When the reaction Co* + WCl6(g) → [1 W in Co's place, with 4 Cl adsorbed]* + CoCl2(g) at a top Co atom (originally bonded to 5 O) on CoO (100) surface, no adsorbates (1.42 nm² surface cell) is calculated with HSE06-D3(BJ)//r2SCAN+rVV10 (remark: not checked against measurements), the energy of reaction for the conversion is -3.45 eV.
When the reaction Si* + 2 Zn(CH3)2(g) → [2 Zn in Si's place]* + Si(CH3)4(g) at a top Si atom (originally bonded to 4 O) on amorphous SiO2 with 1.4 free OH per nm² (1.45 nm² cell) is calculated with HSE06-D3(BJ)//r2SCAN+rVV10 (remark: not checked against measurements; another Si also takes a fifth neighbour, which the equation doesn't show; one patch of a glass that a learned potential made; the site is in a strained three-membered ring; the surface is metastable, as it has a lower form), the energy of reaction for the conversion is -0.31 eV.
We ran HSE06-D3(BJ)//r2SCAN+rVV10 on the reaction La* + TiF4(g) → [1 Ti in La's place, with 1 F adsorbed]* + LaF3(g) at a top La atom (originally bonded to 6 O) on unfunctionalized hexagonal La2O3(0001) (1.20 nm² surface cell) (remark: not checked against measurements) and found that its energy of reaction for the conversion is 0.30 eV.
When the reaction Ge* + SiCl4(g) → [1 Si in Ge's place]* + GeCl4(g) at a top Ge atom (originally bonded to 5 O) on bare r-GeO2(110) (r = rutile) (1.43 nm² surface cell) is calculated with RPBE//r2SCAN+rVV10 (remark: not checked against measurements; sensitive to the slab's thickness), the energy of reaction for the conversion is -1.31 eV.